| formula | symmetry | functional | result |
|---|---|---|---|
| Ag₂PdF₄ | I4/mmm | DFT (r2SCAN) | minimum Pd–F interatomic distance 1.97 Å; minimum Ag–F interatomic distance 2.58 Å |
| monoclinic Li₂CO₃ | - | DFT (r2SCAN) | minimum C–O interatomic distance 1.27 Å; minimum Li–O interatomic distance 1.89 Å |
| wurtzite-derived Mg₂SbN₃ | - | DFT (r2SCAN) | minimum Sb–N interatomic distance 1.95 Å; minimum Mg–N interatomic distance 2.07 Å |
| NaCaSiO₃(OH) | P2₁ | DFT (r2SCAN) | minimum H–O interatomic distance 1.03 Å; minimum Si–O interatomic distance 1.61 Å; minimum Na–O interatomic distance 2.28 Å; minimum Ca–O interatomic distance 2.31 Å |